First-principles data

| Crystal | Space group | Method | Remark | Formation energy [eV per atom] |
|---|---|---|---|---|
| CdHf₃N₄ | Pm-3m, #221 | GGA-PBEsol | - | -1.29 |
| CsLiZnO₂ | P3m1, #156 | LDA | doubtful: it includes the strain energy of another functional's geometry | -1.64 |
| Hf₂V₂CN₃ | Pmm2, #25 | HSE | doubtful: it includes the strain energy of another functional's geometry | -1.38 |
| wurtz-kesterite Cu₂ZnSiS₄ | - | GGA-PBEsol | - | -0.60 |
| Y₃Sc₂InN₆ | P2/m, #10 | r²SCAN | - | -1.64 |
| In₄GeO₈ | C2/m, #12 | LDA | doubtful: it includes the strain energy of another functional's geometry | -1.80 |
| LuNbSi | P4/nmm, #129 | PET-OMat-S (machine-learned potential) | - | -0.63 |
| Ti₂VNi | P4/mmm, #123 | PET-OMat-S (machine-learned potential) | - | -0.20 |